DFT results

gas-phase ligand exchange Ni(EtCp)2 + AlH3 → NiH(EtCp) + AlH2(EtCp)
functional: ωB97X-D3(BJ)
r(Ni–C) of the reacting bond in the first reactant: 2.18 Å
Mayer bond order in reactant 1 of the Ni–C bond involved in the reaction: 1.85
atomic charge of Ni in the first reactant from Hirshfeld population analysis: 0.22 e
length of the reacting Al–H bond in the second reactant: 1.59 Å
Mayer bond order in reactant 2 of the Al–H bond involved in the reaction: 0.95
aluminum partial charge in reactant 2 (Hirshfeld scheme): 0.49 e

gaseous Ni(CO)(N2), name: carbonyl(dinitrogen)nickel
functional: ωB97X-D3(BJ)
Ni–C interatomic distance: 1.739 Å
distance between the central Ni atom and a coordinating N atom: 1.833 Å
C–Ni–N valence angle: 180 degrees

the gas-phase protolysis Ni(CH2CHCH2)2 + CH3OH → Ni(CH2CHCH2)(CH3O) + CH3CHCH2
functional: ωB97X-D3(BJ)
r(Ni–C) of the reacting bond in the first reactant: 1.97 Å
Mayer bond order in reactant 1 of the Ni–C bond involved in the reaction: 1.75
atomic charge of Ni in the first reactant from Hirshfeld population analysis: 0.10 e
length of the reacting H–O bond in the second reactant: 0.96 Å
Mayer bond order in reactant 2 of the H–O bond involved in the reaction: 0.98

transition state of the gas-phase ligand exchange Ni(EtCp)2 + AlH3 → NiH(EtCp) + AlH2(EtCp), step 1 of 2 on the triplet surface
functional: ωB97X-D3(BJ)
length of the Ni–C bond that is cleaved in the reaction: 2.12 Å
Mayer bond order (MBO) of the Ni–C bond cleaved during the reaction: 1.29
length of the Al–H bond that is cleaved in the reaction: 1.60 Å
Mayer bond order (MBO) of the Al–H bond cleaved during the reaction: 0.86
Ni–H separation for the bond created by the reaction: 2.56 Å
Ni-H Mayer bond order (bond formed by the reaction): 0.08

the gas-phase ligand exchange Ni(CH2CHCH2)Cp + AlCl3 → NiCpCl + Al(CH2CHCH2)Cl2
functional: ωB97X-D3(BJ)
r(Ni–C) of the reacting bond in the first reactant: 1.94 Å
Mayer bond order in reactant 1 of the Ni–C bond involved in the reaction: 1.96
atomic charge of Ni in the first reactant from Hirshfeld population analysis: 0.10 e
length of the reacting Al–Cl bond in the second reactant: 2.07 Å
Mayer bond order in reactant 2 of the Al–Cl bond involved in the reaction: 1.27
aluminum partial charge in reactant 2 (Hirshfeld scheme): 0.54 e

gaseous Ni(C2H4)⁺, doublet, cation of: (ethylene)nickel
functional: ωB97X-D3(BJ)
distance between the central Ni atom and a coordinating C atom: 2.108 Å

gaseous Ni(CO)3(NMe3)
functional: PBE0-D3(BJ)
Ni-C bond length (central atom to ligand): 1.776 Å
Ni-N bond length (central atom to ligand): 2.131 Å
intrinsic atomic orbital charge on the central Ni: 0.64 e
QTAIM charge on the central Ni: 0.51 e

product complex of the gas-phase silylation Ni(CH2CHCH2)Cp + SiH2Cl2 → Ni(SiHCl2)Cp + CH3CHCH2, multiplicity = 1
functional: ωB97X-D3(BJ)
length of the Ni–C bond that is cleaved in the reaction: 1.99 Å
Mayer bond order (MBO) of the Ni–C bond cleaved during the reaction: 1.30
length of the H–Si bond that is cleaved in the reaction: 4.08 Å
Mayer bond order (MBO) of the H–Si bond cleaved during the reaction: 0.00
Ni–Si separation for the bond created by the reaction: 2.17 Å
Ni-Si Mayer bond order (bond formed by the reaction): 0.89

gaseous Ni(CO)2(N2)⁺, doublet, cation of: dicarbonyl(dinitrogen)nickel
functional: ωB97X-D3(BJ)
distance between the central Ni atom and a coordinating C atom: 1.955 Å
distance between the central Ni atom and a coordinating N atom: 2.061 Å
C–Ni–C interatomic angle: 161 degrees
C–Ni–N valence angle: 99 degrees

product complex of the gas-phase ligand exchange NiCp2 + AlCl3 → NiCpCl + AlCpCl2, triplet state
functional: ωB97X-D3(BJ)
length of the Ni–C bond that is cleaved in the reaction: 4.85 Å
Mayer bond order (MBO) of the Ni–C bond cleaved during the reaction: 0.00
length of the Al–Cl bond that is cleaved in the reaction: 2.24 Å
Mayer bond order (MBO) of the Al–Cl bond cleaved during the reaction: 0.78
Ni–Cl separation for the bond created by the reaction: 2.44 Å
Ni-Cl Mayer bond order (bond formed by the reaction): 0.40

gaseous Ni(CO)3(PF3), name: tricarbonyl(trifluorophosphine)nickel
functional: ωB97X-D3(BJ)
distance between the central Ni atom and a coordinating C atom: 1.833 Å
Ni–P interatomic distance: 2.108 Å
C–Ni–C interatomic angle: 111 degrees
C–Ni–P valence angle: 108 degrees

transition state of the gas-phase ligand exchange NiCp2 + AlCl3 → NiCpCl + AlCpCl2, step 1 of 2 on the triplet surface
functional: ωB97X-D3(BJ)
length of the Ni–C bond that is cleaved in the reaction: 2.12 Å
Mayer bond order (MBO) of the Ni–C bond cleaved during the reaction: 1.22
length of the Al–Cl bond that is cleaved in the reaction: 2.13 Å
Mayer bond order (MBO) of the Al–Cl bond cleaved during the reaction: 1.05
Ni–Cl separation for the bond created by the reaction: 3.14 Å
Ni-Cl Mayer bond order (bond formed by the reaction): 0.10

gaseous Ni(CO)4⁺, doublet, cation of: tetracarbonylnickel
functional: ωB97X-D3(BJ)
distance between the central Ni atom and a coordinating C atom: 1.985 Å
smallest C–Ni–C bond angle: 100 degrees
maximum bond angle θ(C-Ni-C): 130 degrees

gaseous Ni(CO)2⁺, doublet, cation of: dicarbonylnickel
functional: ωB97X-D3(BJ)
distance between the central Ni atom and a coordinating C atom: 1.942 Å
C–Ni–C interatomic angle: 180 degrees

gaseous Ni(CO)3(PF3)⁻, doublet, anion of: tricarbonyl(trifluorophosphine)nickel
functional: ωB97X-D3(BJ)
distance between the central Ni atom and a coordinating C atom: 1.794 Å
Ni–P interatomic distance: 2.271 Å
C–Ni–C interatomic angle: 115 degrees
smallest angle subtended at nickel by its carbon and phosphorus neighbours: 102 degrees
widest C–Ni–P angle: 106 degrees

gas-phase ligand exchange Ni(CH2CHCH2)Cp + Zn(C2H5)2 → Ni(C2H5)Cp + Zn(CH2CHCH2)(C2H5)
functional: ωB97X-D3(BJ)
r(Ni–C) of the reacting bond in the first reactant: 1.94 Å
Mayer bond order in reactant 1 of the Ni–C bond involved in the reaction: 1.96
atomic charge of Ni in the first reactant from Hirshfeld population analysis: 0.10 e
length of the reacting Zn–C bond in the second reactant: 1.96 Å
Mayer bond order in reactant 2 of the Zn–C bond involved in the reaction: 0.97
zinc partial charge in reactant 2 (Hirshfeld scheme): 0.48 e

reactant complex of the gas-phase ligand exchange Ni(EtCp)2 + AlH3 → NiH(EtCp) + AlH2(EtCp), triplet state
functional: ωB97X-D3(BJ)
length of the Ni–C bond that is cleaved in the reaction: 2.19 Å
Mayer bond order (MBO) of the Ni–C bond cleaved during the reaction: 1.67
length of the Al–H bond that is cleaved in the reaction: 1.59 Å
Mayer bond order (MBO) of the Al–H bond cleaved during the reaction: 0.96
Ni–H separation for the bond created by the reaction: 4.69 Å
Ni-H Mayer bond order (bond formed by the reaction): 0.00

transition state for the gas-phase protolysis reaction Ni(CH2CHCH2)2 + N2H4 → Ni(CH2CHCH2)(NH2NH) + CH3CHCH2, via the spin-singlet route
functional: ωB97X-D3(BJ)
length of the breaking Ni–C bond: 2.12 Å
Mayer bond order of the breaking Ni–C bond: 0.74
length of the breaking H–N bond: 1.41 Å
Mayer bond order of the breaking H–N bond: 0.33
forming Ni–N bond length: 1.89 Å
BO_Mayer(Ni–N) of the forming bond: 0.73

homogeneous gas reaction in which Ni(CH2CHCH2)2 and SiH2Cl2 swap ligands to yield Ni(CH2CHCH2)Cl and SiH2ClCH2CHCH2
functional: ωB97X-D3(BJ)
r(Ni–C) of the reacting bond in the first reactant: 1.97 Å
Mayer bond order in reactant 1 of the Ni–C bond involved in the reaction: 1.75
atomic charge of Ni in the first reactant from Hirshfeld population analysis: 0.10 e
length of the reacting Si–Cl bond in the second reactant: 2.04 Å
Mayer bond order in reactant 2 of the Si–Cl bond involved in the reaction: 1.18
silicon partial charge in reactant 2 (Hirshfeld scheme): 0.35 e

transition state of the gas-phase ligand exchange Ni(CH2CHCH2)Cp + Si2H6 → NiHCp + CH2CHCH2SiH2SiH3, via the spin-singlet route
functional: ωB97X-D3(BJ)
length of the breaking Ni–C bond: 2.08 Å
Mayer bond order of the breaking Ni–C bond: 0.41
length of the breaking Si–H bond: 2.30 Å
Mayer bond order of the breaking Si–H bond: 0.12
forming Ni–H bond length: 1.45 Å
BO_Mayer(Ni–H) of the forming bond: 0.78

the gas-phase protolysis NiCp2 + HI → NiCpI + CpH
functional: ωB97X-D3(BJ)
r(Ni–C) of the reacting bond in the first reactant: 2.19 Å
Mayer bond order in reactant 1 of the Ni–C bond involved in the reaction: 1.87
atomic charge of Ni in the first reactant from Hirshfeld population analysis: 0.23 e
length of the reacting H–I bond in the second reactant: 1.61 Å
Mayer bond order in reactant 2 of the H–I bond involved in the reaction: 0.99

the transition state of the gas-phase ligand exchange Ni(CH2CHCH2)Cp + Al(CH3)3 → Ni(CH3)Cp + Al(CH2CHCH2)(CH3)2, singlet path, step 1 of 2
functional: ωB97X-D3(BJ)
remark: spin-contaminated
length of the Ni–C bond that is cleaved in the reaction: 2.03 Å
Mayer bond order (MBO) of the Ni–C bond cleaved during the reaction: 1.52
length of the Al–C bond that is cleaved in the reaction: 2.03 Å
Mayer bond order (MBO) of the Al–C bond cleaved during the reaction: 0.85
Ni–C separation for the bond created by the reaction: 2.50 Å
Ni-C Mayer bond order (bond formed by the reaction): 0.24

the transition state of the gas-phase ligand exchange Ni(CH2CHCH2)Cp + AlH3 → NiHCp + AlH2(CH2CHCH2), triplet path, step 1 of 2
functional: ωB97X-D3(BJ)
length of the Ni–C bond that is cleaved in the reaction: 2.36 Å
Mayer bond order (MBO) of the Ni–C bond cleaved during the reaction: 0.67
length of the Al–H bond that is cleaved in the reaction: 1.75 Å
Mayer bond order (MBO) of the Al–H bond cleaved during the reaction: 0.45
Ni–H separation for the bond created by the reaction: 1.64 Å
Ni-H Mayer bond order (bond formed by the reaction): 0.54

gaseous Ni(CO)3
functional: PBE0-D3(BJ)
Ni-C bond length (central atom to ligand): 1.783 Å
intrinsic atomic orbital charge on the central Ni: 0.48 e
QTAIM charge on the central Ni: 0.46 e